First-principles data

When BeHg3S4 (space group I-42m) is calculated with r²SCAN, the V/N is 22.4 Å3/atom.
We ran HISS+SOC on Na₃Li₃TePo₂ (space group Imm2) and found that its calculated electronic band gap is 2.12 eV.
We ran r²SCAN on BaInGe (space group P3m1) and found that its V/N is 31.8 Å3/atom.
We ran DD-r²SCANH on K2SeI4 (space group I4/mmm) and found that its calculated electronic band gap is 3.11 eV.
When Li₃BrI₂ (space group Imm2) is calculated with G0W0+BSE, the n(589 nm) with excitonic effects is 1.895.
We ran PBEsol on MgAgAl4 (space group C2/m) (+0.8% biaxial strain in the (001) plane) and found that its V/N is 17.2 Å3/atom.
When Sc₂MgSi₂ (space group P4/mbm) is calculated with PBEsol (remark: without LO-TO splitting), the highest-frequency Γ mode without LO–TO splitting is 443 cm^-1.
When MgZnCdSe2Te (space group Cm) is calculated with PBEsol, the m_e* is 0.09 mₑ.
We ran MACE-MPA-0 (machine-learned potential) on Ca₂AgAuO₄ (space group C2/m) and found that its lowest optical-branch frequency at the BZ center (negative for an imaginary mode) is 68.78 cm^-1.
When MgZrIrIn (space group F-43m) is calculated with r²SCAN, the cell parameter a is 6.597 Å, the D_calc is 9.774 g/cm³, the mean nearest-neighbour distance is 2.857 Å, the smallest first-neighbour distance of iridium is 2.857 Å and the distance from iridium to the furthest atom in its first coordination sphere is 2.857 Å.
When Hf3Co (space group P4/mmm) is calculated with PBEsol, the lowest optical-branch frequency at the BZ center (negative for an imaginary mode) is 72.28 cm^-1.
We ran PET-OMat-S (machine-learned potential) on TaCoCu₄ (space group F-43m) and found that its longitudinal wave speed c_L in a polycrystal is 5.010 km/s, its transverse wave speed c_T in a polycrystalline solid is 2.555 km/s and its θ_D^el is 367.0 K.
We ran PBEsol on SrCd₂PtPb (space group I4mm) (lattice parameters set to SrMg₂PtPb values) and found that its N(E) within ~0.2 eV of E_F is 0.533 states/eV per atom.
We ran HSE06 on LiInSSe (space group I2₁2₁2₁) (-1.5% uniaxial strain parallel to [100]) and found that its calculated direct gap E_g,dir is 2.873 eV.
When SnMoS₄ (space group Cm) is calculated with LDA, the V/N is 19.0 Å3/atom.
When Ni₃In₂Ag (space group P6/mmm) is calculated with r²SCAN, the V/N is 16.7 Å3/atom.